Calculated properties

titanium(II) sulfide (TiS) (space group I4<sub>1</sub>md) by GFN1-xTB (tight binding) (remark: without LO-TO splitting) -> highest optical phonon frequency at Γ 318 cm-1
Cd<sub>2</sub>PbSSe<sub>2</sub> (space group P3m1) by DFT-PBEsol -> elastic modulus C<sub>44</sub> 34.66 GPa, Poisson's ratio (Voigt–Reuss–Hill average) 0.313, longitudinal sound speed in the polycrystalline material 3.806 km/s, speed of sound (shear waves, polycrystal) 1.985 km/s, Debye temperature from elastic constants 231.7 K
Cl<sub>6</sub>Ge<sub>2</sub>Sr (space group C2/m) by r2SCAN+rVV10 -> ΔE<sub>f</sub> -1.5 eV atom⁻¹
Al<sub>3</sub>Ir<sub>2</sub>NiTi<sub>3</sub> (space group P-62m) by MACE-MPA-0 (machine-learned potential) -> Hill shear modulus 69.34 GPa, Hill Young's modulus E<sub>H</sub> 179.7 GPa, elastic modulus C<sub>11</sub> 241.9 GPa, elastic modulus C<sub>12</sub> 104.9 GPa, elastic modulus C<sub>13</sub> 109.5 GPa, elastic modulus C<sub>33</sub> 196.5 GPa